DFT results

diffusion of the pair of substitutional Ge and a vacancy on Si sites along the Σ7 (321)[-111] symmetric tilt grain boundary in diamond-cubic Si, charge state 0 | DFT-HSE06 (remark: not checked against measurements) | defect formation energy difference ΔE_f (segregated minus in bulk Si, negative if bound): -3.24 eV